Calculated properties

According to DFT (PBEsol), the tetragonal NbAu₂Ag (110) surface (P4/mmm, tetragonal) (6.1 Å film) has an electron work function of 4.69 eV.
At the MS0 level, the tetragonal MgCoB (101) surface (P4/nmm, tetragonal) (11.9 Å film) shows an electron work function of 4.73 eV.
According to HSE06 hybrid DFT, a (110)-oriented slab of TiTaMn (about 11 Å thick) has an electron work function of 4.54 eV.
According to HSE06 hybrid DFT, v_Te⁰ in a sheet of RhTeBr (36-atom cell) (remark: doubtful) has an electron work function of 5.92 eV.